Calculated properties

When the neutral V_Cu defect (site 3 of 3) in hexagonal Sn5Cu6Au [No. 187] (36-atom supercell) is calculated with HSEsol, the average DOS within approximately ±0.4 eV of the Fermi level is 0.299 states/eV per atom.

When rhombohedral NiRu3La2 [No. 166] is calculated with DFT (PBEsol) (remark: doubtful: the average over energy may be far from the value at the Fermi level itself, and can even change the other way), the average DOS within approximately ±0.4 eV of the Fermi level is 0.936 states/eV per atom.

When Zn substituting for Mg (next to 1 Ca and 11 Mg) in CaMg8 [I4/mmm] (1 in 24) is calculated with optB86b-vdW, the average DOS within approximately ±0.4 eV of the Fermi level is 0.481 states/eV per atom.

We ran DFT (PBEsol) on the neutral V_O defect (site 4 of 4) in tetragonal SnFe2Ba3O9 [No. 123] (30-atom supercell) and found that its average DOS within approximately ±0.4 eV of the Fermi level is 0.204 states/eV per atom, its spin polarisation near the Fermi level is -58.11 %, its net spin magnetization integrated over the cell is 16.93 Bohr magnetons and its largest on-site spin moment is 3.349 Bohr magnetons.